Calculated properties

Na6SrCaFe4(PO4)6 (R-3)
functional: r2SCAN+U
V/N: 12.2 A^3/atom

Pd6PH3 (P4mm, no. 99)
functional: PBEsol with the coupling to phonons
γ: 8.45 mJ/(mol K²)

(001) CsCaLaNi6P6 surface (P4/nmm, no. 129), ISPIN = 1
functional: DFT (r2SCAN)
surface energy per unit area: 0.36 J m⁻²

BeB6C (C2/m)
functional: DFT (r2SCAN)
crystal density: 2.52 g/cc
energy relative to competing phases: -37 meV atom⁻¹
cohesive energy: 6.26 eV per atom